Computed values

Within DFT-PBE, InGa3Al2As2Sb4 (space group Cm) is found to have a mixing enthalpy with respect to Cm Ga2AlAsSb2 and Cm In2AlAsSb2 of 0.827 meV/atom.

Within revPBE, In3GaAl2As2Sb4 (space group Cm) (remark: doubtful: it includes the strain energy of another functional's geometry) is found to have a mixing enthalpy with respect to Cm Ga2AlAsSb2 and Cm In2AlAsSb2 of 0.430 meV/atom.